First-principles data

| crystal | system | method | remark | log10(R_Co(0001)/R_SiO2) for uptake at 150 °C | log10(R_Co(0001)/R_SiO2) for uptake at 250 °C | log10(R_Co(0001)/R_SiO2) for uptake at 350 °C |
|---|---|---|---|---|---|---|
| bare Co(0001) versus amorphous SiO2 with 4.1 OH per nm² | initial uptake of tetrakis(dimethylamido)zirconium with no inhibitor, precursor at 10 Pa | transition-state theory on rev-vdW-DF2//r2SCAN+rVV10 (no better than guessing on published processes) | this method missed its lab check on sticking probabilities; first steps on ideal surfaces, not a film's selectivity; one patch of a glass that a learned potential made; the slab has a lower form; this approach missed its lab check on selectivity; uptake on Co(0001) may be too high; uptake on SiO2 may be too high | 0.0 | 0.0 | 0.0 |